First-principles data

formula, space group, system, functional, remark, result
wurtzite aluminum nitride, -, "V(Al)–Y(Al) pair, charge -1, spin 1, about Cs symmetry, nucleus: Al with 4 N at 1.87 to 1.89 Å, 1.88 Å from the atom with the most spin, mean of 2 alike", r2SCAN on HSE06 geometries, the isotropic part lacks core polarization, a_iso(²⁷Al) -11.5 MHz; ²⁷Al anisotropic hyperfine constant b (A∥ = a + 2b) 0.68 MHz
cubic gallium arsenide, -, "Ta(Ga) center, in its lowest form at each charge", HSE06 hybrid DFT, -, donor level (+1/0) above Ev 0.57 eV; pressure coefficient of ε(+1/0) − EV -7 meV/GPa; d[EC − ε(+1/0)]/dP 124 meV/GPa
Sr/Ti co-substituted wurtzite AlN with cation-site fractions of 4.17% Sr and 4.17% Ti, -, "stress-free, one quasi-random Al44Sr2Ti2N48 cell, uniform polarization reversal through the layered hexagonal structure", HSE06 on r2SCAN+rVV10 geometries, -, calculated energy gap (at the transition state) 2.74 eV
silicon (100) surface in the 2×1 reconstruction with one hydrogen atom at each end of every dimer, -, "etch step (*Si)2(*SiH)SiH + CF3(g) → (*Si)2(*SiH)Si• + CHF3(g) (CF3• taking H), 1.18 nm² cell", rev-vdW-DF2//r2SCAN+rVV10, r2SCAN+rVV10 missed its lab check on barriers; semilocal DFT tends to lower or remove radicals' barriers, "reaction barrier measured from the adsorbed initial state -0.03 eV; TS energy relative to isolated reactants -0.18 eV; reverse activation energy relative to the adsorbed products 1.20 eV; effective barrier (largest energy rise from an earlier to a later state along the pathway, including desorption) 0.18 eV"
gas-phase reaction Mo((CH3)3CN)2(N(CH3)2)2 + SiH3OH → Mo((CH3)3CN)2(N(CH3)2)(OSiH3) + HN(CH3)2, -, "second reactant: a molecular model of a lone silanol, in its smallest model; surface modeled: silica", ωB97X-D3(BJ), -, new H–N bond length in the second product 1.01 angstrom; Mayer bond order (MBO) of the newly formed H–N bond in the second product 0.98
cobalt, Fm-3m, "Mn_Co-H_i pair, 108-site supercell, 3.05 Å apart, sharing 3 host neighbours, H beside 6 Co", r2SCAN meta-GGA, -, closest H-Co contact 1.80 angstrom
amorphous Ga-Zn oxide (Ga:Zn = 5:1), -, "Ga atom (neighbours O at 1.82, 1.83 and 1.84 Å; nearest metal Ga at 2.80 Å; 1.68 Å from the defect) at an O vacancy with one H 2.5 Å away (charge 0; as H on metal; the missing O was bonded to 2 Ga and 1 Zn; the metals nearest to the vacant site are Ga at 1.7 Å, Ga at 1.8 Å, Zn at 2.4 Å, Ga at 2.9 Å and Ga at 3.1 Å)", HSE06 on r2SCAN geometries, a learned potential made the glass; this form is never the stable one in HSE06, s-like net spin within the atom's PAW radius 0.030 electrons; α minus β p-electron population in the atom's PAW sphere 0.073 electrons; d-orbital spin population in the atom's PAW sphere 0.022 electrons
vacuum-separated Hf0.5Zr0.5O2 (101) slab containing 6 cation planes and constructed from the tetragonal structure (space group P42/nmc), -, "indexed on a 3.6 × 3.6 × 5.2 Å cell, Hf and Zr in alternate planes, bare, doped with 2 Sc for Hf and 1 O vacancy per 45 Å² cell, dopants in the outermost cation layer", one-shot HSE06 on r2SCAN+rVV10 orbitals and geometries, not checked against measurements; the doped film is only metastable; the k-mesh can miss a band edge, IE (dopant-side face) 7.40 eV; ionization energy I of the face farther from the dopants 7.65 eV; electron affinity (EA) at the face closest to the dopants 2.01 eV; χ (surface far from the dopants) 2.25 eV; calculated energy gap (counting any surface states) 5.39 eV
splitting of surface-bound CoCl2 into surface-bound CoCl and Cl on the Co/Si-terminated (100) face of CoSi already carrying 6.8 CH3 adsorbates per square nanometer, -, 1.17 nm² cell, r2SCAN+rVV10//rev-vdW-DF2, "the same calculation in rev-vdW-DF2 missed its lab check on clean surfaces' barriers; the barrier may be too high, as the path starts above the reactants' lowest state; the energy of spin polarization is rev-vdW-DF2's; the layer rearranges into a higher form than its reference, and a lower one may exist; the slab's lower magnetic state isn't used", "ETS relative to the gas-phase reactant -1.09 eV; change in apparent activation energy relative to the clean surface, both measured from the gas phase 1.60 eV"
the reaction SiH3Cl* → SiH3* + Cl* on Si-terminated NbSi2(10-12) precovered with 7.8 CH3 per nm², -, 1.53 nm² cell, rev-vdW-DF2, "not checked against measurements; the surface itself rearranges; the layer rearranges into a higher form than its reference, and a lower one may exist; may include a further rebuilding of the surface", reaction energy with each species adsorbed separately -0.51 eV
cubic indium(III) oxide, -, "V(In)–W(In) pair, charge +1, spin 1/2, on the In site with 6 O at a mean 2.18 Å and the In site with 6 O at a mean 2.19 Å, about C1 symmetry, nucleus: In with 6 O at 2.11 to 2.22 Å, 2.16 Å from the atom with the most spin", HSE06 hybrid DFT, this charge is never the stable one; the isotropic part lacks core polarization, ¹¹⁵In isotropic hyperfine constant -124 MHz; b(¹¹⁵In) (A∥ = a + 2b) -2.00 MHz
"hydroxylated monoclinic HfO2(-111), with 2.3 terminal OH and 2.3 bridging OH per nm²", -, "band of the skeletal bend at C bonded to three C and Ru (2 modes per cell) at the reacting site after the step O-H* + Ru(EtCp)(dmpd) → O-Ru(EtCp)* + Hdmpd (dmpd = 2,4-dimethylpentadienyl), 1.3 nm² cell", r2SCAN+rVV10, such values missed their lab check in r2SCAN+rVV10; the product may have lower forms, lowest harmonic frequency in the band 605 cm⁻¹; ω_harm (highest mode of the band) 628 cm⁻¹
the gas-phase protolysis SiBr3OH + H2O → SiBr2(OH)2 + HBr, -, -, transition-state theory with Eckart tunneling on r2SCAN-D4//ωB97X-D3(BJ), "the same calculation in ωB97M-V missed its lab check on rates; part of the path wasn't followed, so the barrier may be higher", decadic logarithm of the reaction rate constant in cm³ per molecule per second at 100 °C in the high-pressure limit -21.6; decadic logarithm of the reaction rate constant in cm³ per molecule per second at 200 °C in the high-pressure limit -20.1; decadic logarithm of the reaction rate constant in cm³ per molecule per second at 300 °C in the high-pressure limit -19.0; decadic logarithm of the reaction rate constant in cm³ per molecule per second at 400 °C in the high-pressure limit -18.3
clean Ge(001)-(2×1) surface, -, "band of the scissor of AsH2 bonded to Ge (one mode per cell) at the reacting site after the step AsH3(g) → AsH2* + H* (at the two atoms of one dimer (bare Ge and bare Ge)), 2.6 nm² cell", rev-vdW-DF2, not checked against measurements; the product may have lower forms, infrared band strength per cell for out-of-plane polarisation 0.1 km/mol
wurtzite gallium nitride, P63mc, "Ca(Ga)–Be(Ga) pair, charge -1, spin 1/2, about C1 symmetry, nucleus: Ga with 4 N at 1.92 to 1.96 Å, 1.96 Å from the atom with the most spin", HSE06 hybrid DFT, the isotropic part lacks core polarization, principal value of A(⁶⁹Ga) closest to zero -93.8 MHz; middle principal value of A(⁶⁹Ga) by magnitude -95.5 MHz; largest-magnitude principal value of the ⁶⁹Ga hyperfine tensor -98.7 MHz
non-crystalline La2Hf2O7, -, "reaction La-O + HF → La-F + H-O of one molecule with one La-O bond, at one 2.39 Å bond picked for a low transition state, with the attacked La bonded to 8 O, and the leaving O to 1 Hf and 2 La at angles of 100° and 115° to the bond", rev-vdW-DF2 on r2SCAN+rVV10 geometries, the same calculation in r2SCAN+rVV10 missed its lab check on reaction energies; a learned potential made the glass; other bonds change too; the search is unsure in glasses with a metal; the molecule falls apart with no barrier; the attacked bond doesn't fully break; the energy may include a settling of the glass, reaction energy relative to the gas-phase molecule and the pristine glass (negative = exothermic) -1.20 eV
O interstitial near the amorphous HfO2/monolayer WS2 interface, -, "0.1 Å into the monolayer WS2 from interface 1, bonded to 1 S at charge 0, bonded to 1 H + 1 Hf at charge -2", HSE06+D3(BJ), one site in one model; the defect moves or rebonds away from this site; this method missed its lab check; includes rebonding, "total mass-weighted displacement, 0/-2 9.5 amu^½ Å"
a free-standing (100) film of 7 cation layers cut from rock salt (Fm-3m) MgO, -, "3×3 cell, bare, doped with 1 Sr for Mg per 79 Å² cell, dopants in the outermost cation layer", r2SCAN+rVV10, not checked against measurements, "mean change on doping in the bond vectors of cation layer 1, counted from the face near the dopants 0.16 angstrom; mean change on doping in the bond vectors of cation layer 2, counted from the face near the dopants 0.04 angstrom; mean change on doping in the bond vectors of cation layer 3, counted from the face near the dopants 0.01 angstrom; mean change on doping in the bond vectors of cation layer 4, counted from the face near the dopants 0.00 angstrom; mean change on doping in the bond vectors of cation layer 5, counted from the face near the dopants 0.00 angstrom; mean change on doping in the bond vectors of cation layer 6, counted from the face near the dopants 0.00 angstrom"
single Sc atom on freestanding 1T-HfSe2 monolayer with two Se vacancies at nearest sites on opposite faces, -, -, RPBE on r2SCAN+rVV10 geometries, the same calculation in r2SCAN+rVV10 missed its lab check; may not be converged; the empty opening is metastable, "ETS − E_free atom for penetration through the sheet -2.26 eV; transition-state energy of through-layer migration, adatom on the pristine layer as reference 1.33 eV"
hydroxylated α-Al2O3(0001) slab bearing 15.3 bridging OH per square nanometer of surface, -, "band of the O-H stretch of OH bonded to Hf (one mode per cell) at the reacting site after the step O-H* + O-Hf(OH)3* → (O)2Hf(OH)2* + H2O (earlier: HfCl4 binds at O-H and loses Cl as HCl, then H2O replaces the grafted group's Cl with OH, releasing HCl (three times)), 1.4 nm² cell", rev-vdW-DF2, not checked against measurements; the product may have lower forms, infrared band strength per cell for out-of-plane polarisation 44 km/mol
"In-Ga-Zn oxide (amorphous, 3:1:1 metal atomic ratio)", -, "O atom (neighbours In at 2.01 Å (which has 5 O), In at 2.05 Å (5 O), In at 2.09 Å (5 O); 2.54 Å from the defect) at an O vacancy with one H 2.9 Å away (charge -1; as H on metal; the missing O was bonded to 2 In, 1 Ga and 1 Zn; the metals nearest to the vacant site are In at 1.4 Å, Ga at 1.7 Å, In at 2.5 Å, Zn at 2.5 Å and In at 3.6 Å)", LAK ΔSCF on r2SCAN geometries, "not checked against measurements; a learned potential made the glass; metals trap two of the electrons, and in HSE06 such forms are almost never as stable as charge +1; without the cell's charged background, about 0.2 eV higher per unit of positive charge", "O 1s chemical shift in binding energy, referenced to the average of all O sites in the defect-free film -0.63 eV"
aqueous [MoOF(OH)3(H2O)]⁻ + e⁻ = [MoF(OH)5]²⁻, -, -, PBE0-D3(BJ)/SMD//B3LYP-D4 with 12 explicit outer waters, the method's mean absolute error on like measurements is 0.19 V, standard reduction potential E° versus the standard hydrogen electrode -0.83 V
zinc blende ZnS, -, stress-free, DFT (PBEsol), -, cell parameter a 5.356 angstrom
gaseous NFBr2, -, name: dibromofluoroamine, binary-encounter-Bethe (BEB) theory on G0W0 levels//ωB97X-D3(BJ), this method missed its lab check, maximum total electron ionization cross section σ_max 10.8 Å²
amorphous In-Zn oxide (In:Zn = 5:1), -, "O atom (bonded to 3 In; 3.70 Å from the defect) at an O vacancy (charge +2; the missing O was bonded to 3 In; nearest metals In at 2.1 Å, In at 2.1 Å, In at 2.7 Å, Zn at 3.0 Å and In at 3.8 Å)", HSE06 on r2SCAN geometries, such values missed their lab check; a learned potential made the glass, nuclear quadrupole coupling constant C_Q of ¹⁷O 4.64 MHz
ordinary Si-Si bond close to the interface of SiO2 with Si0.75Ge0.25(001) coherently strained to Si, -, "1.5 Å into the Si0.75Ge0.25 from interface 1, at a site bonded to 1 O + 3 Si, Fermi level at the VBM of Si0.75Ge0.25", HSE06 hybrid DFT, one site in one model; not checked against measurements, "formation energy from the neutral site as built, charge +2 1.68 eV; formation energy from the neutral site as built, charge 0 0.00 eV"
4H-silicon carbide, -, "Ca(C) center, 4H polytype, hexagonal (h) C site, charge +3, 1 unpaired electron, Ca relaxed off the site, no free-carrier scattering, averaged over directions", PBEsol (partly with r2SCAN force constants) + T-matrix and Boltzmann transport, "the same calculation in r2SCAN missed its lab check on dopants that give free carriers; the defect's scattering is probably a little low; leaves out scattering by the defect's spin or reorientation; may not be converged in the phonon mesh; rough, as its electronic state depends on the k-points", phonon thermal conductivity at room temperature and a defect density of 1 × 10¹⁷ cm⁻³ 422 W/mK; lattice thermal conductivity at room temperature for a defect concentration of 1 × 10¹⁸ cm⁻³ 399 W/mK; κL at room temperature with 1 × 10¹⁹ defects/cm³ 292 W/mK; lattice heat conductivity for 1 × 10²⁰ defects per cubic centimetre at room temperature 128 W/mK
reactant complex of the gas-phase protolysis Si(CH3)3(N(CH3)2) + CH3CH2OH → Si(CH3)2(N(CH3)2)(OCH2CH3) + CH4, -, singlet, ωB97X-D3(BJ), -, "entropy difference ΔS vs. free reactants (298 K, 1 bar) -159.6 J/(mol K); Σq_Hirshfeld (atoms of reactant 1) 0.08 e"
an O vacancy near the interface of amorphous SiO2 on β-Ga2O3(010), -, "3.1 Å into the amorphous SiO2 from interface 1, at a site bonded to 2 Si", TASK, one site in one model; a nearby site is lower; a lower state of another sort isn't counted; the same calculation in HSE06 missed its lab check, effective correlation energy U_eff at charge state +1 -1.39 eV
cassiterite (tin dioxide), -, "Sc(Sn) center, net spin 1 μB at charge 0 and 0 μB at charge -1", DD-r2SCAN, "from an extrapolated curve; such barriers missed their lab check, and real ones can be far lower", "electron capture barrier from Marcus theory (initial charge state 0) 0.41 eV; classical barrier to hole trapping by the defect in charge state -1, from configuration-coordinate curves 0.00 eV; nonradiative hole capture barrier in the Marcus approximation, charge state -1 before capture 0.00 eV"
monoclinic ZrO2, P21/c, "Nb on Zr's site next to interstitial O, charge 0, spin 1/2, about C1 symmetry, nucleus: Zr with 7 O at 2.06 to 2.30 Å, 3.13 Å from the atom with the most spin", PBEsol on HSE06 geometries, this charge is never the stable one, spin density integrated over the atom's Voronoi cell -0.005 electrons
"gallium-doped cubic ZnS (space group F-43m), 1.56% Zn-site substitution, 4.0×10²⁰ cm⁻³", -, "periodic array of neutral dopants, at the undoped r2SCAN lattice, no spin-orbit coupling", TASK on r2SCAN geometries, not checked against measurements; the conduction band edge is ill-defined, "shift due to doping of the lowest-lying minority-spin state of the split conduction band minimum (CBM) -0.240 eV; spectral weight carried by the lowest level split from the bottom of the conduction band, for minority spin 47 %; change in energy with doping of the next-to-lowest level split from the bottom of the conduction band, for minority spin 0.156 eV; minority-spin spectral weight carried by the second-lowest level arising from the splitting of the conduction band minimum (CBM) 52 %"